Computed values

[r²SCAN] (11-20) Cd2PCl surface in R3m, #160, 6.5 Å thick film: E_vac − E_CBM = 3.84 eV
[SevenNet-0 (machine-learned potential)] LaPtSb in F-43m, #216, V_Sb^0, pure-element reservoirs, 24-atom supercell: formation enthalpy = 2.16 eV
[GGA-PBE] sodium cuprate(III) (NaCuO2) in C2/m, #12, Zn_Cu, 1 in every 6 substituted: substitution energy E_sub = -0.43 eV
[optB88-vdW] (10-10) AlInO3 surface in P63/mmc, #194, 11.3 Å thick film: IP = 5.91 eV
[r²SCAN] (100) Ta2W2CN3 surface in Imm2, #44, 4.4 Å thick film: surface energy σ = 3.28 J m-2
[SevenNet-0 (machine-learned potential)] Ga4Se2STe3 in Cm, #8 (remark: doubtful: it includes the strain energy of another functional's geometry): mixing enthalpy with respect to Cm Ga4Se3Te3 and Cm Ga4S3Te3 = -16.61 meV per atom
[HSE] InGaAlAs3 in Imm2, #44, In_Ga^0, 30 atoms/cell: calculated maximum bandgap in the neighbourhood of the Fermi energy = 1.251 eV, calculated energy gap between occupied and unoccupied states = 1.251 eV
[GGA-PBEsol] zinc metasilicate (ZnSiO3) in C2/m, #12, (100)-oriented surface, 11.8 Å thick film: surface energy σ = 1.73 J m-2